Calculated properties

- Bi2Sb2Se3Te3 (Pm), sheet, 2 layers: PET-OMat-S+D3(BJ) (machine-learned potential) energy of cleavage 0.4 J m-2
- GeSb2SeTe3 (R3m), sheet, 1 layer: rev-vdW-DF2 energy of cleavage 0.4 J m-2